Rh-on-Rh(111) thermal ALD (precursor: Rh(EtCp)(1,3-CHD), reactant: HCOOH), doses: 10 Pa for 2 s then 100 Pa for 10 s, with 5 s purges, chd: 1,3-cyclohexadiene | a mean-field microkinetic model on rev-vdW-DF2 (worse than guessing on published processes) (remark: this model missed its lab check; the model has no sink for the precursor's carbon, so any that stays limits growth; no growth of Rh, with solid C favoured; that may be false, as this functional puts deposition too far uphill) | net Rh growth per cycle (100 °C): 0.00 atoms/nm² | net Rh growth per cycle (200 °C): 0.00 atoms/nm² | net Rh growth per cycle (300 °C): 0.00 atoms/nm² | net Rh growth per cycle (400 °C): 0.0070 atoms/nm²